Simulation summary

Within r²SCAN, diffusion of H through the fcc Al lattice (remark: this method missed its lab check) is found to have a substitutional H energy relative to the most stable H site there of 0.32 eV and an excess energy of H on an interstitial site over the most favorable H configuration there of 0.00 eV.